Calculated properties

optB86b-vdW run on monoclinic SiO2 (space group P2_1/c), (0 0 1) slab, 12.3 Å film (remark: doubtful: it includes the strain energy of another functional's geometry) finished: surface formation energy = 0.72 J/m^2 [lab value: SiO2 (amorphous): mean surface energy 0.259 J/m² (296 K, surface enthalpy, dried precipitated silica gel, heat of solution calorimetry)]
PET-MAD-S 1.6 (machine-learned potential) run on trigonal Pd2TeSe6 (space group P-31m), (0001) slab, 4.8 Å film finished: surface formation energy = 0.06 J/m^2
DFT-PBEsol run on AgCu2 (space group I4/mmm), (110) surface, 9.6 Å film finished: surface formation energy = 1.43 J/m^2
DFT-r2SCAN run on monoclinic Ir2O2F3 (space group C2/c), (0 0 1) slab, 5.4 Å film finished: surface formation energy = 1.59 J/m^2
r2SCAN+SOC run on tetragonal PtPd2Al (space group I4/mcm), (1 0 1) slab, 4.4 Å film (remark: doubtful: it includes the strain energy of another functional's geometry) finished: surface formation energy = 1.65 J/m^2
SevenNet-l3i5 (machine-learned potential) run on rhombohedral LaNi2Ga (space group R-3m), (11-20) slab, 12.4 Å film finished: surface formation energy = 0.98 J/m^2
DFT-r2SCAN run on monoclinic GeSiN2O (space group Cc), (0 1 0) slab, 11.3 Å film finished: surface formation energy = 2.01 J/m^2
DFT-PBEsol run on LaCuO3 (space group Ama2), (010) surface, 12.7 Å film finished: surface formation energy = 0.99 J/m^2